Bi6GeSe2Te3 (C2/m)
functional: LDA
remark: doubtful: it includes the strain energy of another functional's geometry
ΔHf: -0.09 eV/atom

Cd2HgSSe2 (Cmc21)
functional: r2SCAN
reciprocal of the direction-averaged inverse hole effective mass: 0.229 mₑ

F7K3Mg2 (I4/mmm)
functional: PBEsol
me*: 0.56 mₑ

AgGa2Sc2 (P4/mbm)
functional: r2SCAN
bulk modulus K: 90 GPa

CaSiCl6 (Fm-3m)
functional: PBEsol
me*: 0.45 mₑ

AgNiRhRu3 (Amm2)
functional: r2SCAN
ρ_calc: 11.42 g cm⁻³
avg. NN distance rNN: 2.531 Å
a: 2.702 Å
lattice parameter b: 4.450 Å
c-axis lattice parameter: 13.85 Å
d_avg (Ru site to first-shell neighbours): 2.782 Å

As4CsN3O6 (P6/mmm), under +5.4% shear between [1-100] and [11-20]
functional: HSE06
remark: doubtful
reciprocal of the direction-averaged inverse hole effective mass: 2.254 mₑ

Ge3S4Te2 (P-3m1)
functional: PET-MAD-S 1.6 (machine-learned potential)
remark: doubtful: it includes the strain energy of another functional's geometry
ΔHf: -0.12 eV/atom

Pt4Si3Sr2 (I-4m2)
functional: PET-OMat-S (machine-learned potential)
bulk modulus K: 105 GPa

Be4HgSSe4 (R3m)
functional: PET-MAD-S 1.6 (machine-learned potential)
G_Hill: 42.02 GPa
aggregate Young's modulus Y (VRH): 104.8 GPa
C11: 120.5 GPa
C12: 35.71 GPa
C13: 37.40 GPa
C33: 167.2 GPa

niobium(II) sulfide (P-6m2), -0.75% uniaxial strain parallel to [1-100]
functional: LDA (VWN)
N(E) within ~0.2 eV of EF: 0.623 states/eV per atom
avg. Fermi velocity vF: 5.657 10⁵ m/s

Bi2O2Pb5 (P4/mmm)
functional: PBEsol
N(E) within ~0.2 eV of EF: 0.093 states/eV per atom

AsKSn (P63mc), biaxial ε∥ = +1%, (10-10) plane
functional: LDA
reciprocal of the direction-averaged inverse hole effective mass: 0.273 mₑ
elastic strain energy: 1.116 meV/atom
mean in-plane stress σ∥ (positive = tensile): 0.599 GPa

ordered Hf0.75Zr0.25O2 (R-3m)
functional: MACE-MPA-0+D3(BJ) (machine-learned potential)
remark: without LO-TO splitting
top zone-centre optical mode: 661 cm-1

Cs2SeI6 (Fm-3m)
functional: r2SCAN
frequency of the lowest Γ-point optical mode (negative values denote imaginary frequencies): 21.87 cm-1
ε∞ (isotropic average): 5.481
static refractive index n(0) averaged over directions: 2.341
double refraction (ne − no): 0.000

AuCoO2 (P63/mmc), -2.25% uniaxial strain along [0001]
functional: HSE06
calculated band gap: 1.36 eV